Calculated properties

Al3GaO6 (R-3), R-3 order with 50% unlike pairs by revTPSS (remark: doubtful: it includes the strain energy of another functional's geometry) => ΔE relative to the R3 configuration 3.526 meV per atom
Ga3InO6 (R-3), R-3 order with 12% unlike pairs by DFT (LDA) (remark: doubtful: it includes the strain energy of another functional's geometry) => ΔE relative to the R3 configuration 3.122 meV per atom